PBE0-D3(BJ)/SMD//B3LYP-D4 run on Si-Si oxidation by H2O2(aq) at Si(OH)F-Si (edge of H-passivated Si10 cage, Si(100) cluster model), multistep oxidation in 1 M etchant with 3 extra explicit solvent waters (remark: this method missed its lab check) finished: free energy of the pre-reaction complex with respect to the isolated reactants at 25 °C = 17.3 kJ mol⁻¹, relative Gibbs energy of the intermediate adduct (25 °C, separated reactants taken as zero) = 47.8 kJ mol⁻¹, TS2 free energy relative to the sum of the isolated reactants (Si-O forms as Si-Si and O-O break with H transfer, T = 25 °C) = 60.3 kJ mol⁻¹, ΔG of the product complex vs. separated reactants (25 °C) = -487.6 kJ mol⁻¹
PBE0-D3(BJ)/SMD//B3LYP-D4 run on the aqueous cleavage of the Si-F bond of Si(SiH3)3-F (a cluster model of silicon after a halogen's etch) by OH⁻, 3 further explicit waters, etchant at 1 mol/L, associative path (remark: this method missed its lab check) finished: free energy of the pre-reaction complex with respect to the isolated reactants at 25 °C = 25.5 kJ mol⁻¹, relative Gibbs energy of the intermediate adduct (25 °C, separated reactants taken as zero) = -6.2 kJ mol⁻¹, relative free energy of TS2 at 25 °C (Si-F cleavage, separated reactants taken as zero) = 0.9 kJ mol⁻¹, ΔG of the product complex vs. separated reactants (25 °C) = -36.0 kJ mol⁻¹
ωB97M-V/SMD//B3LYP-D4 run on the aqueous cleavage of the Si-H bond of Si(SiH3)(NH2)(OH)-H (a cluster model of silicon with nitrogen) by HF2⁻, 3 further explicit waters, etchant at 1 mol/L, associative path (remark: this method missed its lab check) finished: free energy of the pre-reaction complex with respect to the isolated reactants at 25 °C = 27.6 kJ mol⁻¹, Gibbs free energy of the first transition state (Si-F bond formation) relative to the separated reactants at 25 °C = 35.4 kJ mol⁻¹, free energy of intermediate 1 (adduct) at 25 °C with respect to the separated reactants = -26.0 kJ mol⁻¹, Gibbs energy change from the separated reactants to transition state 2 (formation of the Si–O bond accompanied by hydrogen transfer) at 25 °C = 48.2 kJ mol⁻¹, Gibbs free energy change from the separated reactants to the second intermediate, an adduct, at 25 °C = 11.5 kJ mol⁻¹, Gibbs energy of the third transition state relative to the separated reactants (Si-H breaks and H transfer, 25 °C) = 41.0 kJ/mol
LC-ωPBE-D3(BJ)/SMD//B3LYP-D4 run on aqueous-phase Si–O bond scission in the SiO2 cluster model Si(OSiH3)2(OH)-OSiH3 by HF in the presence of HCl, 3 extra explicit H2O, [preassociated etchant] = 1 M, associative mechanism (remark: this method missed its lab check) finished: free energy of the pre-reaction complex with respect to the isolated reactants at 25 °C = 25.5 kJ mol⁻¹, ΔG‡(TS1) relative to separated reactants (Si–F formation + 3 H transfers, 25 °C) = 68.0 kJ mol⁻¹, free energy of intermediate 1 (adduct) at 25 °C with respect to the separated reactants = 38.7 kJ mol⁻¹, Gibbs free energy change from the separated reactants to the second intermediate, an adduct, at 25 °C = 46.9 kJ mol⁻¹, Gibbs energy ΔG at 25 °C of the third intermediate (an adduct) referenced to infinitely separated reactants = 45.0 kJ mol⁻¹, TS4 Gibbs energy ΔG referenced to the separate reactants at 25 °C (Si–O bond rupture) = 47.6 kJ mol⁻¹
ωB97M-V/C-PCM//B3LYP-D4 run on the aqueous cleavage of the Si-Cl bond of Si(SiH3)3-Cl (a cluster model of silicon after a halogen's etch) by water (helped by F⁻), 3 further explicit waters, etchant at 1 mol/L, direct path with no adduct (remark: this method missed its lab check) finished: free energy of the pre-reaction complex with respect to the isolated reactants at 25 °C = 27.4 kJ mol⁻¹, ΔG of the product complex vs. separated reactants (25 °C) = -26.0 kJ mol⁻¹
DLPNO-CCSD(T)/CBS//B3LYP-D4 plus ωB97M-V/SMD solvation run on the aqueous cleavage of the Si-O bond of Si(CH3)3-OSiH3 (a cluster model of a low-k organosilicate) by HF with H3O⁺, 3 further explicit waters, etchant at 1 mol/L, its parts already together, direct path with no adduct (remark: this method missed its lab check) finished: free energy of the pre-reaction complex with respect to the isolated reactants at 25 °C = 25.8 kJ mol⁻¹, free energy of activation for Si–F bond formation with Si–O bond cleavage and 3 hydrogen transfers at 25 °C, measured from the isolated reactants = 87.6 kJ mol⁻¹, ΔG of the product complex vs. separated reactants (25 °C) = 9.0 kJ mol⁻¹
LC-ωPBE-D3(BJ)/SMD//B3LYP-D4 run on aqueous-phase reaction Ge(GeH3)(SiH3)(OH)-GeH3 + H2O (Ge–Ge cleavage, SiGe cluster model), pure water, 3 explicit water molecules added, direct reaction, no adduct formed (remark: this method missed its lab check) finished: free energy of the pre-reaction complex with respect to the isolated reactants at 25 °C = 14.7 kJ mol⁻¹, Gibbs energy of the transition state relative to the separated reactants (Ge-O forms, Ge-Ge breaks and H transfer, 25 °C) = 158.0 kJ/mol, ΔG of the product complex vs. separated reactants (25 °C) = 15.1 kJ mol⁻¹
r²SCAN-D4/SMD//B3LYP-D4 run on the aqueous cleavage of the Si-O bond of Si(OSiH3)(CH3)2-OSiH3 (a cluster model of a low-k organosilicate) by F⁻, 3 further explicit waters, etchant at 1 mol/L, direct path with no adduct (remark: this method missed its lab check) finished: free energy of the pre-reaction complex with respect to the isolated reactants at 25 °C = 36.4 kJ mol⁻¹, Gibbs energy of activation Δ‡G at 25 °C referenced to the separated reactants (Si–F bond making, Si–O bond breaking) = 116.0 kJ mol⁻¹, ΔG of the product complex vs. separated reactants (25 °C) = 51.1 kJ mol⁻¹
ωB97M-V/C-PCM//B3LYP-D4 run on OH⁻-induced Si–Si cleavage of SiH2(OH)-SiH(SiH3)2 in water (cluster model for Si), 3 more waters included explicitly, 1 mol dm⁻³ etchant, proceeds directly with no adduct (remark: this method missed its lab check) finished: free energy of the pre-reaction complex with respect to the isolated reactants at 25 °C = -15.8 kJ mol⁻¹, free-energy barrier from the infinitely separated reactants to the first TS at 25 °C (Si–O bond formation, Si–Si bond rupture and H transfer) = 52.5 kJ mol⁻¹, Gibbs energy with respect to the infinitely separated reactants of the intermediate with the bond cleaved and a new group attached to the centre at 25 °C = -42.9 kJ mol⁻¹, free energy of the hydrogen-transfer transition state TS2 with respect to the isolated reactants at 25 °C = -25.8 kJ mol⁻¹, ΔG of the product complex vs. separated reactants (25 °C) = -97.5 kJ mol⁻¹
LC-ωPBE-D3(BJ)/SMD//B3LYP-D4 run on aqueous cleavage of the Si-O bond of Si(OCH3)2(CH=CH2)-OCH3 by OH⁻, 3 extra explicit H2O, [etchant] = 1 M, associative pathway (remark: this method missed its lab check) finished: free energy of the pre-reaction complex with respect to the isolated reactants at 25 °C = 38.8 kJ mol⁻¹, Gibbs free energy of the first transition state (Si-O bond formation) relative to the separated reactants at 25 °C = 77.2 kJ mol⁻¹, relative Gibbs energy of the intermediate adduct (25 °C, separated reactants taken as zero) = 28.1 kJ mol⁻¹, ΔG(TS2, Si–O cleavage + H transfer) vs. separated reactants at 25 °C = 47.9 kJ mol⁻¹, ΔG of the product complex vs. separated reactants (25 °C) = -10.1 kJ mol⁻¹
r²SCAN-D4/SMD//B3LYP-D4 run on aqueous oxidation of the Si-H bond of SiH(SiH3)2-H (a cluster model of silicon) by H2O2 with NH3, 3 extra waters included explicitly, relative to the preassociated etchant at 1 M, multistep oxidation path (remark: this method missed its lab check) finished: free energy of the pre-reaction complex with respect to the isolated reactants at 25 °C = 27.2 kJ mol⁻¹, Gibbs free energy of the first transition state (Si-O bond formation) relative to the separated reactants at 25 °C = 55.8 kJ mol⁻¹, relative Gibbs energy of the intermediate adduct (25 °C, separated reactants taken as zero) = 49.6 kJ mol⁻¹, ΔG(TS2) vs. separated reactants (H–O forming, Si–H and O–O breaking, 25 °C) = 66.1 kJ mol⁻¹, ΔG of the product complex vs. separated reactants (25 °C) = -385.3 kJ mol⁻¹
ωB97M-V/C-PCM//B3LYP-D4 run on aqueous cleavage of the B-N bond of B(OH)2-NHBH2 (a cluster model of boron nitride) by H3PO4, 3 extra explicit H2O, [etchant] = 1 M, associative pathway (remark: this method missed its lab check) finished: free energy of the pre-reaction complex with respect to the isolated reactants at 25 °C = 23.6 kJ mol⁻¹, Gibbs free energy of the first transition state (B-O bond formation) relative to the separated reactants at 25 °C = 55.1 kJ mol⁻¹, free energy of intermediate 1 (adduct) at 25 °C with respect to the separated reactants = 53.4 kJ mol⁻¹, free energy of the hydrogen-transfer transition state TS2 with respect to the isolated reactants at 25 °C = 53.8 kJ mol⁻¹, Gibbs free energy change from the separated reactants to the second intermediate, an adduct, at 25 °C = 48.1 kJ mol⁻¹, Gibbs free energy of TS3 (4 H transfers) relative to the separated reactants at 25 °C = 98.9 kJ mol⁻¹
ωB97M-V/C-PCM//B3LYP-D4 run on combined attack by HF(aq) and H3O⁺(aq) on the SiON model cluster Si(OSiH3)2(NH2)-NHSiH3 with rupture of the Si–N bond, 3 extra explicit H2O, [preassociated etchant] = 1 M, associative mechanism (remark: this method missed its lab check) finished: free energy of the pre-reaction complex with respect to the isolated reactants at 25 °C = -23.0 kJ mol⁻¹, ΔG‡(TS1) relative to separated reactants (Si–F formation + 2 H transfers, 25 °C) = -2.1 kJ mol⁻¹, free energy of intermediate 1 (adduct) at 25 °C with respect to the separated reactants = -46.5 kJ mol⁻¹, free energy of the hydrogen-transfer transition state TS2 with respect to the isolated reactants at 25 °C = -29.9 kJ mol⁻¹, Gibbs free energy change from the separated reactants to the second intermediate, an adduct, at 25 °C = -66.7 kJ mol⁻¹, TS3 free energy referenced to the free reactants (Si-O bond making, 25 °C) = -49.0 kJ mol⁻¹
DLPNO-CCSD(T)/CBS//B3LYP-D4 plus ωB97M-V/SMD solvation run on the aqueous cleavage of the Si-Cl bond of SiCl(OH)2-Cl by F⁻, 3 further explicit waters, etchant at 1 mol/L, associative path (remark: this method missed its lab check) finished: free energy of the pre-reaction complex with respect to the isolated reactants at 25 °C = 6.2 kJ mol⁻¹, Gibbs free energy of the first transition state (Si-F bond formation) relative to the separated reactants at 25 °C = 35.3 kJ mol⁻¹, relative Gibbs energy of the intermediate adduct (25 °C, separated reactants taken as zero) = -28.3 kJ mol⁻¹, relative free energy of TS2 at 25 °C (Si-Cl cleavage, separated reactants taken as zero) = -22.8 kJ mol⁻¹, ΔG of the product complex vs. separated reactants (25 °C) = -75.3 kJ mol⁻¹
r²SCAN-D4/SMD//B3LYP-D4 run on aqueous-phase scission of the silicon–germanium bond in SiH(GeH3)2-GeH3 (a molecular model for SiGe) by the HF2⁻ ion, 3 extra explicit H2O, [etchant] = 1 M, associative pathway (remark: this method missed its lab check) finished: free energy of the pre-reaction complex with respect to the isolated reactants at 25 °C = 28.0 kJ mol⁻¹, ΔG‡(TS1) relative to separated reactants (Si–F formation + 2 H transfers, 25 °C) = 67.1 kJ mol⁻¹, free energy of intermediate 1 (adduct) at 25 °C with respect to the separated reactants = 56.6 kJ mol⁻¹, G(INT2) − G(separated reactants) at 25 °C (bond broken, new group on the center) = 86.4 kJ mol⁻¹, ΔG(TS3) vs. separated reactants (Si–F formation, H transfer, 25 °C) = 90.2 kJ mol⁻¹, Gibbs free energy change ΔG from the free reactants to the 3rd intermediate (bond broken, central atom bearing a new group) at 25 °C = 85.5 kJ mol⁻¹
ωB97M-V/SMD//B3LYP-D4 run on Si–O scission (cluster: Si(CH3)2(OH)-OH, model for: low-k OSG, etchant: aq. HF2⁻), 3 extra explicit H2O, [etchant] = 1 M, associative pathway (remark: this method missed its lab check) finished: free energy of the pre-reaction complex with respect to the isolated reactants at 25 °C = 16.3 kJ mol⁻¹, activation free energy ΔG‡ from the isolated reactants to TS1 at 25 °C (H transfer with formation of the Si-F bond) = 62.4 kJ mol⁻¹, relative Gibbs energy of the intermediate adduct (25 °C, separated reactants taken as zero) = 45.4 kJ mol⁻¹, relative free energy of TS2 at 25 °C (Si-O cleavage, separated reactants taken as zero) = 46.5 kJ mol⁻¹, ΔG of the product complex vs. separated reactants (25 °C) = 7.2 kJ mol⁻¹
ωB97M-V/C-PCM//B3LYP-D4 run on Si–C scission (cluster: SiF3-CH3, model for: low-k OSG, etchant: aq. OH⁻), 2 extra explicit H2O, [etchant] = 1 M, associative pathway (remark: this method missed its lab check) finished: free energy of the pre-reaction complex with respect to the isolated reactants at 25 °C = 34.6 kJ mol⁻¹, activation free energy ΔG‡ from the isolated reactants to TS1 at 25 °C (H transfer with formation of the Si-O bond) = 37.8 kJ mol⁻¹, relative Gibbs energy of the intermediate adduct (25 °C, separated reactants taken as zero) = -68.5 kJ mol⁻¹, Gibbs energy of the second transition state relative to the separated reactants (Si-O forms, Si-C breaks and H transfer, 25 °C) = 73.8 kJ/mol, ΔG of the product complex vs. separated reactants (25 °C) = -168.9 kJ mol⁻¹
r²SCAN-D4/SMD//B3LYP-D4 run on aqueous cleavage of the In-O bond of In(OH)2(H2O)-OZn(OH)(H2O)2 (a cluster model of an oxide of In, Ga, Zn or Sn, such as IGZO or ITO) by oxalic acid, 3 additional explicit water molecules, 1 M etchant, pathway in which the metal first binds the incoming group (remark: this method missed its lab check; includes the metal's uptake of water; the metal may hold too few waters; forms with a further bridge, which can be much lower, were left out) finished: free energy of the pre-reaction complex with respect to the isolated reactants at 25 °C = -84.1 kJ mol⁻¹, Gibbs free energy of the first transition state (In-O bond formation) relative to the separated reactants at 25 °C = -65.0 kJ mol⁻¹, G(first intermediate) − G(separated reactants) at 25 °C (intermediate with the bond intact and a new non-water group on the metal) = -93.5 kJ mol⁻¹, Gibbs free energy change ΔG on going from the separated reactants to the second TS (In–O bond formation) at 25 °C = -64.9 kJ mol⁻¹, ΔG(IM2) relative to isolated reactants (bond unbroken, new metal-bound group other than H₂O, T = 25 °C) = -107.5 kJ mol⁻¹, ΔG(separated reactants → In-O cleavage TS3) at 25 °C = -67.0 kJ mol⁻¹
ωB97M-V/C-PCM//B3LYP-D4 run on the aqueous cleavage of the Si-O bond of SiF3-OSi(OH)F2 (a cluster model of SiO2) by H3PO4, 3 further explicit waters, etchant at 1 mol/L, associative path (remark: this method missed its lab check) finished: free energy of the pre-reaction complex with respect to the isolated reactants at 25 °C = 4.5 kJ mol⁻¹, free energy of intermediate 1 (adduct) at 25 °C with respect to the separated reactants = -7.5 kJ mol⁻¹, Gibbs free energy change ΔG on going from the separated reactants to the second TS (Si–O bond formation) at 25 °C = 11.6 kJ mol⁻¹, Gibbs free energy change from the separated reactants to the second intermediate, an adduct, at 25 °C = 20.9 kJ mol⁻¹, G(TS3, Si-O breaking + H transfer) − G(separated reactants) at 25 °C = 44.0 kJ mol⁻¹, ΔG of the product complex vs. separated reactants (25 °C) = 33.8 kJ mol⁻¹
ωB97M-V/C-PCM//B3LYP-D4 run on Si-N bond scission by aqueous HCl in SiF3-NHSiH3 (a model cluster for Si3N4), 3 extra explicit H2O, [preassociated etchant] = 1 M, associative mechanism (remark: this method missed its lab check) finished: free energy of the pre-reaction complex with respect to the isolated reactants at 25 °C = 31.9 kJ mol⁻¹, Gibbs free energy of the first transition state (Si-O bond formation) relative to the separated reactants at 25 °C = 40.7 kJ mol⁻¹, free energy of intermediate 1 (adduct) at 25 °C with respect to the separated reactants = 38.1 kJ mol⁻¹, free energy of the second transition state (2 hydrogen transfers) with respect to the isolated reactants at 25 °C = 41.3 kJ mol⁻¹, Gibbs free energy change from the separated reactants to the second intermediate, an adduct, at 25 °C = -7.0 kJ mol⁻¹, Gibbs energy of the third transition state relative to the separated reactants (Si-Cl forms and Si-N breaks, 25 °C) = 47.4 kJ/mol
PBE0-D3(BJ)/SMD//B3LYP-D4 run on Si(CH3)3-OSiH3 + H2O reaction (aqueous, NH3-assisted, Si-O cleavage, low-k OSG cluster model), 3 more waters included explicitly, 1 mol dm⁻³ etchant, proceeds directly with no adduct (remark: this method missed its lab check) finished: free energy of the pre-reaction complex with respect to the isolated reactants at 25 °C = 25.5 kJ mol⁻¹, Gibbs energy of the transition state relative to the separated reactants (Si-O forms, Si-O breaks and H transfer, 25 °C) = 96.6 kJ/mol, ΔG of the product complex vs. separated reactants (25 °C) = 25.4 kJ mol⁻¹
LC-ωPBE-D3(BJ)/SMD//B3LYP-D4 run on the aqueous cleavage of the Sb-O bond of Sb(OH)2-OSb(OH)2 (a cluster model of the native oxide of a III-V compound of Sb) by H2O2 (keeping its O-O bond), 3 further explicit waters, etchant at 1 mol/L, associative path (remark: this method missed its lab check) finished: free energy of the pre-reaction complex with respect to the isolated reactants at 25 °C = 18.6 kJ mol⁻¹, ΔG‡(TS1) relative to separated reactants (Sb–O formation + 2 H transfers, 25 °C) = 74.2 kJ mol⁻¹, relative Gibbs energy of the intermediate adduct (25 °C, separated reactants taken as zero) = 33.5 kJ mol⁻¹, ΔG of the product complex vs. separated reactants (25 °C) = 27.9 kJ mol⁻¹
r²SCAN-D4/SMD//B3LYP-D4 run on SiH(GeH3)(SiH3)-SiH3/F⁻ etch reaction (SiGe cluster model, Si-Si bond breaking, aqueous), 3 extra explicit H2O, [etchant] = 1 M, associative pathway (remark: this method missed its lab check) finished: free energy of the pre-reaction complex with respect to the isolated reactants at 25 °C = 36.5 kJ mol⁻¹, Gibbs free energy of the first transition state (Si-F bond formation) relative to the separated reactants at 25 °C = 55.7 kJ mol⁻¹, free energy of intermediate 1 (adduct) at 25 °C with respect to the separated reactants = 48.8 kJ mol⁻¹, G(INT2) − G(separated reactants) at 25 °C (bond broken, new group on the center) = 109.6 kJ mol⁻¹, ΔG(TS3) vs. separated reactants (Si–O formation, H transfer, 25 °C) = 111.9 kJ mol⁻¹, ΔG of the product complex vs. separated reactants (25 °C) = -13.3 kJ mol⁻¹
DLPNO-CCSD(T)/CBS//B3LYP-D4 plus ωB97M-V/SMD solvation run on HF-assisted hydrolysis of the Si–Cl bond in Si(OH)3-Cl in aqueous solution, 3 more waters included explicitly, 1 mol dm⁻³ etchant, proceeds directly with no adduct (remark: this method missed its lab check) finished: free energy of the pre-reaction complex with respect to the isolated reactants at 25 °C = 30.6 kJ mol⁻¹, free energy of activation for Si–O bond formation with Si–Cl bond cleavage and 2 hydrogen transfers at 25 °C, measured from the isolated reactants = 58.1 kJ mol⁻¹, ΔG of the product complex vs. separated reactants (25 °C) = -0.1 kJ mol⁻¹